DFT results

Task: estimate the DFT (PBEsol) result for Nb₃Ni₄ in I4/mmm.
Answer: volume per atom 13.5 Å³ per atom

Q: What does DFT (r2SCAN) give for Pb₄SSe₂Te in Fmmm?
A: The volume per atom is 30.2 Å³ per atom.

Q: What does WC give for AgInGeS₄ in I4̄?
A: The volume per atom is 23.8 Å³ per atom.

Task: estimate the HSE06+D3 result for ZrSn₂PtSe₈ in P2/m.
Answer: volume per atom 25.8 Å³ per atom